Within HSE06 on r2SCAN geometries, an O atom (bonded to 2 Ga and 1 Zn at 1.82 to 1.97 Å) in a-InGaZnO4 at a low density of 5.24 g/cm³ (undefected host, quenched structure no. 8) (remark: such values missed their lab check; a learned potential made the glass) is found to have a quadrupole coupling C_Q of ¹⁷O of 4.82 MHz.
Within HSE06 + Boltzmann transport with a constant relaxation time, LuCu2 (Imma) (r2SCAN structure, axes a < b < c) (remark: the same calculation in r2SCAN missed its lab check on Hall coefficients for a constant mean free path) is found to have an ordinary weak-field Hall coefficient at 295 K (negative if electron-like) (field along a) of -0.414 ×10⁻¹⁰ m³/C, an ordinary weak-field Hall coefficient at 295 K (negative if electron-like) (field along b) of 0.239 ×10⁻¹⁰ m³/C, an ordinary weak-field Hall coefficient at 295 K (negative if electron-like) (field along c) of 1.62 ×10⁻¹⁰ m³/C and an ordinary weak-field Hall coefficient at 295 K (negative if electron-like) (averaged over directions) of 0.483 ×10⁻¹⁰ m³/C.
CH2CHCHCH on the N/Ti-terminated (100) surface of TiN was studied in rev-vdW-DF2 (remark: this method missed its lab check), where its formation energy (against CH4(g) and H2(g)) equals 4.89 eV.
A Zn atom (bonded to 4 O; 3.02 Å from the defect) at an O vacancy holding one H (charge +1; as H on metal; the missing O was bonded to 2 Ga and 2 Zn; nearest metals Zn at 1.8 Å, Zn at 2.0 Å, Ga at 2.5 Å, Zn at 3.0 Å and Ga at 3.0 Å) in amorphous gallium zinc oxide with an atomic Ga:Zn ratio of 1:1 was studied in HSE06 on r2SCAN geometries (remark: such values missed their lab check; a learned potential made the glass), where its quadrupole coupling C_Q of ⁶⁷Zn equals 25.2 MHz.